First-principles data

Crystal, Symmetry, Method, Result
NaCaScF6, "P4_2nm, No. 102", r2SCAN shifted to the HSE06 gap, refractive index at long wavelengths 1.42; electronic permittivity 2.01; refractive index at 589 nm 1.42; birefringence at long wavelengths 0.024; birefringence at 589 nm 0.024; Abbe number 88
RaGdMn2O5, P4/mmm, r2SCAN+U, spin polarisation of current 0.0 %
CaGe2VO6, C2/c, r2SCAN+U, quadrupole coupling size (Ge) 53.5 MHz; highest NQR line (Ge) 8.65 MHz; field gradient Vzz (V) 0.51 ×10²¹ V/m²; field gradient's asymmetry (V) 0.57; quadrupole coupling size (V) 0.645 MHz; highest NQR line (V) 0.134 MHz
Nb6O, "C2/m, No. 12", r²SCAN, elastic constant (C11) 276 GPa; elastic constant (C12) 136 GPa; elastic constant (C13) 190 GPa; elastic constant (C22) 308 GPa; elastic constant (C23) 136 GPa; elastic constant (C33) 281 GPa
Co2Ir3, "R-3m, No. 166", r²SCAN, states at Fermi level with spin-orbit coupling 1.02 per eV per atom; cohesive energy with spin-orbit coupling 5.65 eV/atom
Sc2Co5GaB2, "P4/mbm, No. 127", r²SCAN, volume 11.1 Å³ per atom
CaMg3Ga4, "P4/mmm, No. 123", r²SCAN, width of hyperbolic range 0.00 eV; mean interband ε2 from 800 to 2500 nm 57
Na5InO4, Pmmn, r2SCAN with spin–orbit coupling, valence spin splitting 0.00 meV; valence spin splitting coefficient α 0.00 eV Å; conduction spin splitting 0.00 meV; conduction spin splitting coefficient α 0.00 eV Å
Y2InSn3, Cmmm, r²SCAN, elastic constant (C11) 113 GPa; elastic constant (C12) 44.0 GPa; elastic constant (C13) 51.5 GPa; elastic constant (C22) 78.0 GPa; elastic constant (C23) 43.8 GPa; elastic constant (C33) 103 GPa
YFeRuP2, "I-4m2, No. 119", r²SCAN, mean Bader basin volume (Y) 14.1 Å³; mean Bader basin volume (Fe) 11.5 Å³; mean Bader basin volume (Ru) 15.9 Å³; mean Bader basin volume (P) 16.0 Å³
YAgSb2, P4/nmm, r²SCAN, "electrons per atom (filled shells, Sb 5p) 3.7; band centre from the Fermi level (filled shells, Sb 5p) -2.83 eV"
CaMn2As2, "I4/mmm, No. 139", r2SCAN shifted to the HSE06 gap, calculated onset above band gap 0.59 eV; onset of direct absorption at 10 per μm 1.44 eV; direct absorption at 589 nm 21 per μm; efficiency of an ideal solar cell 0.5 μm thick by direct absorption 13.8 %